Computed values

Q: What does HSEsol, of the electrons alone, at long wavelengths give for orthorhombic TiAlLiO4 (Imma)?
A: The real part of the refractive index is 1.918 and the optical anisotropy Δn is 0.278.

Q: What does HSE06, of the electrons alone, at long wavelengths give for triclinic KN3H (P1)?
A: The real part of the refractive index is 1.456 and the optical anisotropy Δn is 0.288.

Task: estimate the PBE0, of the electrons alone, at long wavelengths result for monoclinic CaSi4C3N10 (P2).
Answer: real part of the refractive index 1.787 and optical anisotropy Δn 0.398

Task: estimate the r2SCAN, of the electrons alone, at long wavelengths result for ScNb3O6 (P6322).
Answer: real part of the refractive index 3.049 and optical anisotropy Δn 1.142

Task: estimate the r2SCAN0, of the electrons alone, at long wavelengths result for orthorhombic CaCd2O6 (Pbca).
Answer: real part of the refractive index 1.777 and optical anisotropy Δn 0.006

Q: What does PBEsol, of the electrons alone, at long wavelengths give for rhombohedral Ti5La5KO18 (R3)?
A: The real part of the refractive index is 2.488 and the optical anisotropy Δn is 0.127.

Q: What does r2SCAN, of the electrons alone, at long wavelengths give for triclinic Sn7TiMg8N16 (P1)?
A: The real part of the refractive index is 2.336 and the optical anisotropy Δn is 0.073.

Task: estimate the HSE06, on the structure from r2SCAN+U, of the electrons alone, at long wavelengths result for triclinic V4RhCr3Ca8O24 (P-1).
Answer: real part of the refractive index 2.543 and optical anisotropy Δn 0.021

Task: estimate the r2SCANh, of the electrons alone, at long wavelengths result for Ca3HgTi4O12 (P21/m).
Answer: real part of the refractive index 2.352 and optical anisotropy Δn 0.045

Q: What does HSE06, on the structure from r2SCAN, of the electrons alone, at long wavelengths give for triclinic RuTiYO6 (P1)?
A: The real part of the refractive index is 2.323 and the optical anisotropy Δn is 0.334.

Q: What does HSE06, on the structure from r2SCAN+U, of the electrons alone, at long wavelengths give for orthorhombic perovskite VLaO3?
A: The real part of the refractive index is 2.261 and the optical anisotropy Δn is 0.116.

Task: estimate the r2SCAN, of the electrons alone, at long wavelengths result for hexagonal WO3 (P6_3/mcm).
Answer: real part of the refractive index 2.244 and optical anisotropy Δn 0.288
In experiments on WO3 (P21/c), the refractive index is 2.3 and the size of the birefringence is 0.42 (single crystal, 298 K, maximum birefringence, modified Chaulnes method).

Q: What does r2SCANh, of the electrons alone, at long wavelengths give for orthorhombic LuCsGeO4 (Pna2_1)?
A: The real part of the refractive index is 1.628 and the optical anisotropy Δn is 0.014.

Q: What does r2SCANh, of the electrons alone, at long wavelengths give for monoclinic Ta2Lu3NaRb4O12 (P2_1)?
A: The real part of the refractive index is 1.769 and the optical anisotropy Δn is 0.152.